DFT results

Cr5Ta3 (Cmmm, no. 65), -1.5% [010] uniaxial strain by r²SCAN => distance from Cr to its farthest first-shell neighbor 3.125 Å, strain averaged over the two transverse directions 0.584 %